Calculated properties

## Ca₂SiS₄ in Pnma, no. 62, S_Si defect, at the defect's most favorable μ limit
r2SCAN with HSE06 band edges results
formation energy with Fermi level at valence band top (charge -4): 13.77 eV

## (100)-oriented monoclinic NiCo₂Se₄ surface, terminated by half a layer of Ni over 2 Se
DFT (r2SCAN) results
surface energy: 0.61 J/m²

## (001)-oriented ordered Cd₀.₂₅Zn₀.₇₅Se surface in P4̄m2, no. 115, terminated by half a layer of Zn over Se, Zn, Se and Cd
r2SCAN+rVV10 results
surface energy: 0.70 J/m²

## calcium palladium fluoride (CaPdF₆) in R3̄, no. 148
DFT (r2SCAN) results
formation energy: -2.53 eV per atom

## β-KBiS₂
r2SCAN+rVV10 with HSE06 band edges results
p type limit above valence band: 0.60 eV
n type limit below conduction band: 0.12 eV

## 4H-SiC, Ti_Si-Va_Si pair
hybrid DFT (HSE06) results
remark: Ti_Si–v_Si(+1) can rearrange into a lower defect; Ti_Si–v_Si can rearrange into a lower defect
net spin moment (charge +1): 1 μB

## aluminum arsenide (AlAs), Ge_As defect
hybrid DFT (HSE06) results
zero phonon line (electron capture at charge 0): 1.58 eV
relaxation energy (electron capture at charge 0): 0.33 eV
mean phonon energy (electron capture at charge 0): 40 meV
lower bound on the Huang Rhys factor (electron capture at charge 0): 8.5
classical barrier to nonradiative capture (electron capture at charge 0): 1.15 eV
emission peak if radiative (electron capture at charge 0): 1.24 eV

## europium germanide (Eu₂Ge) in Pnma, no. 62, (101) face, terminated by Ge over Eu
DFT (r2SCAN) results
outer atoms move out from slab middle (Ge): -0.23 Å